| Formula | Case | Method | Remark | Result |
|---|---|---|---|---|
| 4H-SiC | titanium–oxygen defect pair (Ti(Si)–O(i)), ground-state structure at each charge state q | r²SCAN | not checked against measurements | lowest eigenvalue of the elastic dipole tensor in charge state -2, with the Fermi level at the VBM (positive for lattice expansion) 18.3 eV; middle of the three eigenvalues of the elastic dipole P, charge state q = -2, Fermi level pinned at the VBM, P > 0 for expansion 19.5 eV; maximum eigenvalue of the elastic dipole tensor P_ij for q = -2 and E_F = E_VBM (positive = expansive) 26.0 eV |
| amorphous 1:3:2 indium-gallium-zinc oxide | In atom (with a share of the trapped electrons; neighbours O at 2.09, 2.10, 2.22 and 2.26 Å; nearest metal Ga at 2.68 Å; 2.65 Å from the defect) at interstitial H (charge -1; as a hydroxyl; nearest metals Ga at 2.4 Å, Zn at 2.4 Å, In at 2.7 Å, Ga at 3.0 Å and Ga at 3.0 Å) | r²SCAN | not checked against measurements; a learned potential made the glass; metals trap two of the electrons, and in HSE06 such forms are almost never as stable as charge +1; without the cell's charged background, about 0.2 eV higher per unit of positive charge; with the core hole its sign may differ | initial-state In 1s core-level shift (CLS) from the mean In binding energy in the defect-free film -0.11 eV; initial-state In 1s core-level binding energy shift relative to the same atom in the defect-free structure -0.09 eV |